Calculated properties

Hf$_{3}$GeO$_{8}$ in No. 215 by PBEsol => volume 10 Å³ per atom